| crystal | functional | specific interface energy γi [J m⁻²] |
|---|---|---|
| RhBi on an AlN(0001̄) substrate | r2SCAN meta-GGA | 2.28 |
| Pd₂Si on a ZnTe(001) substrate | r2SCAN meta-GGA | 0.95 |
| YS on an AlGaN₂(0001̄) substrate | r2SCAN meta-GGA | 0.65 |
| Ni₂In₃ on a 3C-SiC(001) substrate | r2SCAN meta-GGA | 1.85 |